Calculations on the reaction butanal → C4H8O* (in which the surface's O-Si bond parts) on amorphous SiO2 with 4.1 OH per nm² (1.45 nm² cell) with HSE06-D3(BJ)//r2SCAN+rVV10 (remark: r2SCAN+rVV10 missed its lab check on barriers; one patch of a glass that a learned potential made; the slab has a lower form) yield an activation barrier (from the adsorbed state) of 2.03 eV and a transition-state energy (relative to the separated reactants) of 0.79 eV.

Calculations on the reaction H2Se(g) → SeH* + H* (dissociative adsorption) at the two atoms of one dimer (bare Si and bare Si) on Si(001)-(2×1):Cl surface, apart from the reacting sites (2.36 nm² supercell) with HSE06-D3(BJ)//r2SCAN+rVV10 with a ωB97M-V cluster correction (remark: r2SCAN+rVV10 missed its lab check on barriers) yield an activation barrier (from the adsorbed state) of 0.33 eV, a transition-state energy (relative to the separated reactants) of -0.94 eV and a reverse barrier of 2.04 eV.